Computed values

According to r2SCAN+rVV10, bis(ethylcyclopentadienyl)ruthenium adsorbed on a full inhibitor layer of 3-hexyne (bound by hexyne + H* → C6H11*; 2.7 per nm²) on amorphous MoO3 with 4.1 OH/nm² (model of the native oxide on Mo) (A = 1.46 nm² per cell) (remark: one patch of a glass that a learned potential made) has a shortest distance from the molecule's Ru to an inhibitor's H of 3.08 Å, a height of the precursor's Ru above the undisturbed layer's top heavy atom of 0.7 Å and a net Bader charge of the adsorbed molecule of 0.02 e.
At the r2SCAN+rVV10 level, RuO4 adsorbed on a full inhibitor layer of 1-octanethiol (bound by OctSH → C8H17S* + ½ H2; 5.7 per nm²) on bare (0001) face of ruthenium (A = 1.57 nm² per cell) (remark: it binds more strongly between the inhibitors; the adsorbed precursor is ionized, so this holds only at about one per cell) shows a shortest distance from the molecule's Ru to an inhibitor's H of 3.01 Å, a height of the precursor's Ru above the undisturbed layer's top heavy atom of 1.9 Å and a net Bader charge of the adsorbed molecule of -0.42 e.